Calculated properties

Task: estimate the r2SCAN+rVV10+SOC result for BaCa2Pb3S6 in C2/m.
Answer: enthalpy of mixing ΔH<sub>mix</sub> from the R-3m end members CaPbS<sub>2</sub> and BaPbS<sub>2</sub> 12.64 meV/atom